DFT results

## AuIn₂ (111) contact to single-layer tin selenide
r²SCAN+rVV10 with HSE06 band edges results
remark: this method failed a lab check: a barrier's change between two contacts, against spectra
Schottky barrier to the conduction band: 0.656 eV
Schottky barrier to the valence band: 0.889 eV

## P-6m2 GaSe(0001) on P63/m Si3N4(0001)
r²SCAN+rVV10 with HSE06 band edges results
valence-band offset (GaSe minus Si₃N₄): -0.0608 eV
conduction-band offset (GaSe minus Si₃N₄): -4.07 eV

## gold (111)/rubidium iodide (100) stack
r²SCAN+rVV10 with HSE06 band edges results
remark: this method failed a lab check: a barrier's change between two metals on one substrate
Schottky barrier to the conduction band: 2.59 eV
Schottky barrier to the valence band: 2.02 eV

## film of gold (111) on hexagonal boron nitride (0001)
r²SCAN+rVV10 results
shortest interfacial contact distance: 3.34 Å
interface dipole barrier: 0.757 eV

## film of magnesium aluminate (110) on boron arsenide (110)
r²SCAN+rVV10 results
work of separation per unit area: 1.58 J/m^2
shortest interfacial contact distance: 1.43 Å
interface dipole barrier: -1.66 eV

## film of scandium niobate (110) on zinc tungstate (110), lattice match 4
r²SCAN+rVV10 results
work of separation per unit area: 2.60 J/m^2
shortest interfacial contact distance: 1.93 Å
interface dipole barrier: -1.23 eV

## film of lithium chloride (100) on Ca₂ZnN₂ (001)
r²SCAN+rVV10 results
work of separation per unit area: 0.924 J/m^2
shortest interfacial contact distance: 2.27 Å
interface dipole barrier: 2.59 eV

## film of ruthenium aluminide (100) on Ag₃Sn (100)
r²SCAN+rVV10 results
work of separation per unit area: 3.42 J/m^2
shortest interfacial contact distance: 2.68 Å
ΔΦ (RuAl relative to Ag₃Sn): -0.183 eV

## C2/m TaSb2(20-1) on P63mc AlN(11-20)
r²SCAN+rVV10 results
shortest interfacial contact distance: 2.19 Å
interface dipole barrier: 0.906 eV

## Mn₅Ge₃ (0001)/indium monoselenide (0001) [P6₃/mmc] stack
r²SCAN+rVV10 with HSE06 band edges results
remark: this method failed a lab check: a barrier's change between two metals on one substrate
Schottky barrier to the conduction band: 0.656 eV
Schottky barrier to the valence band: 0.466 eV

## germanium (110) with a molybdenum mononitride overlayer
r²SCAN with HSE06 band edges results
remark: this method failed a lab check: a barrier's change between two nitrides or other such compounds on Si or Ge
Schottky barrier to the conduction band: 0.625 eV
Schottky barrier to the valence band: 0.0277 eV

## β-NaFeO2-type CdGeN₂
r²SCAN results
K0: 163 GPa

## In₀.₆₈₇₅Ga₀.₃₁₂₅As₀.₈₁₂₅P₀.₁₈₇₅–In₀.₆₂₅Al₀.₃₇₅As₀.₁₈₇₅P₀.₈₁₂₅ heterointerface, strained to InP (001)
HSE06 + spin-orbit coupling results
conduction-band offset (In₀.₆₂₅Al₀.₃₇₅As₀.₁₈₇₅P₀.₈₁₂₅ minus In₀.₆₈₇₅Ga₀.₃₁₂₅As₀.₈₁₂₅P₀.₁₈₇₅): 0.737 eV
valence-band offset (In₀.₆₈₇₅Ga₀.₃₁₂₅As₀.₈₁₂₅P₀.₁₈₇₅ minus In₀.₆₂₅Al₀.₃₇₅As₀.₁₈₇₅P₀.₈₁₂₅): 0.390 eV
calculated Eg(In₀.₆₈₇₅Ga₀.₃₁₂₅As₀.₈₁₂₅P₀.₁₈₇₅): 0.660 eV
calculated Eg(In₀.₆₂₅Al₀.₃₇₅As₀.₁₈₇₅P₀.₈₁₂₅): 1.79 eV

## chromium (110)/polar orthorhombic hafnia-type zirconia (100) interface
r²SCAN+rVV10 results
interfacial spacing d: 1.53 Å

## film of titanium dioxide (101) [I4₁/amd] on V₂MoO₈ (010), lattice match 2
r²SCAN+rVV10 results
work of separation per unit area: 1.01 J/m^2
shortest interfacial contact distance: 1.91 Å
interface dipole barrier: -0.728 eV

## titanium dioxide (100) [P4₂/mnm]/Bi₂MoO₆ (110) heterojunction
r²SCAN+rVV10 with HSE06 band edges results
valence-band offset (TiO₂ minus Bi₂MoO₆): -0.313 eV
conduction-band offset (TiO₂ minus Bi₂MoO₆): 0.0161 eV

## I4/mmm Rb2HgO2(001) on Pa-3 RuS2(100)
r²SCAN+rVV10 results
work of separation per unit area: 0.296 J/m^2
shortest interfacial contact distance: 3.40 Å
interface dipole barrier: -1.59 eV

## ceria (110)/germanium selenide (001) heterojunction
r²SCAN+rVV10 with HSE06 band edges results
valence-band offset (CeO₂ minus GeSe): -1.45 eV
conduction-band offset (CeO₂ minus GeSe): 0.695 eV

## Ni₂YSi₂ (I4/mmm)
r²SCAN results
elastic shear modulus: 77 GPa
Young's modulus: 196 GPa

## K0.5Na0.5Ta0.5Sb0.5O3/AgTaO3 on KNb0.5Sb0.5O3(001)
a dielectric-dependent hybrid + spin-orbit coupling results
remark: this method failed a lab check: barrier for electrons
conduction-band offset (AgTaO₃ minus K₀.₅Na₀.₅Ta₀.₅Sb₀.₅O₃): -0.969 eV

## Ti₅Ga₄O₁₆ (C2/m), partner: Cu(001)
r²SCAN+rVV10 results
r2SCAN+rVV10 work of adhesion Wad with Cu(001): 0.91 J/m^2
wetting ratio Wad/2γ with Cu(001) (r²SCAN+rVV10): 0.22
γ_int with Cu(001) (r²SCAN+rVV10): 1.89 J/m^2

## Pm-3m HfRu(110) on R-3c InF3(01-12)
r²SCAN+rVV10 results
shortest interfacial contact distance: 2.10 Å
interface dipole barrier: 0.135 eV

## film of lithium chloride (100) on zinc telluride (110)
r²SCAN+rVV10 results
work of separation per unit area: 0.172 J/m^2
shortest interfacial contact distance: 3.29 Å
interface dipole barrier: 0.0447 eV

## film of trigonal germanium dioxide (101̄0) on disilicon dinitride oxide (010), lattice match 2
r²SCAN+rVV10 results
work of separation per unit area: 2.68 J/m^2
shortest interfacial contact distance: 1.64 Å
interface dipole barrier: 0.731 eV